Calculated properties

According to SevenNet-0 (machine-learned potential), Ga2CO (I-42d) has a formation enthalpy of -0.54 eV atom⁻¹. According to r2SCAN meta-GGA, TiGeSi (Cmmm) has a formation enthalpy of -0.24 eV atom⁻¹. According to DFT-LDA, RbK2P (Fm-3m) has a formation enthalpy of -0.25 eV atom⁻¹. According to HSE06 hybrid DFT, ZrTaW2Ge2 (P4mm) has a formation enthalpy of -0.27 eV atom⁻¹.